Simulation summary

Pt(111) (clean surface), tricarbonyl(trimethylenemethane)ruthenium adsorbed on a full inhibitor layer of pyridine (bound by pyridine → C5H4N* + ½ H2; 4.2 per nm²), less one molecule per cell,, 1.67 nm² cell by r2SCAN+rVV10 (remark: it binds more strongly between the inhibitors) => closest C···H contact, C of the molecule to H of an inhibitor 2.70 Å, Δz of the precursor's Ru from the undisturbed layer's top heavy atom, positive above it 1.9 Å, q_Bader of the adsorbed molecule -0.03 e